DFT results

Task: estimate the r2SCAN+rVV10 result for polar orthorhombic (Pca21) Hf0.5Zr0.5O2 with Lu on 6.25% of the cation sites and compensating vacancies on 1.56% of the O sites (stress-free, one quasi-random Hf15Zr15Lu2O63 cell, single domain, axis 1 the long one and 3 along the polarization as counted from fluorite) (remark: not checked against measurements).
Answer: stiffness matrix element C44 87 GPa, stiffness matrix element C55 84 GPa and stiffness matrix element C66 120 GPa

Task: estimate the transition-state theory on rev-vdW-DF2//r2SCAN+rVV10 result for the reaction OMe* + BuSH → SBu* + MeOH (BuSH = butanethiol) on OCH3-terminated α-cristobalite SiO2(101) (4.9 OCH3/nm²) (10 Pa gas pressure, 1.63 nm² cell) (remark: this method missed its lab check on sticking probabilities).
Answer: base-10 logarithm of the per-site net rate in s⁻¹ at 150 °C, assuming no competing reactions -20.6, base-10 logarithm of the per-site net rate in s⁻¹ at 250 °C, assuming no competing reactions -17.0, base-10 logarithm of the per-site net rate in s⁻¹ at 350 °C, assuming no competing reactions -14.5 and base-10 logarithm of the per-site net rate in s⁻¹ at 450 °C, assuming no competing reactions -12.7